Computed values

cyclo[CCH(O)CHCHCH]* + * → cyclo[CCHCHCHCH]* + O* over Cu(111) by rev-vdW-DF2 → O-C distance in the transition state (breaking bond) 2.00 Å, magnitude of the transition state's imaginary frequency (rigid slab) 338 cm-1, net Bader charge on the adsorbate in the transition state -1.17 e, zero-point correction to the forward barrier -0.06 eV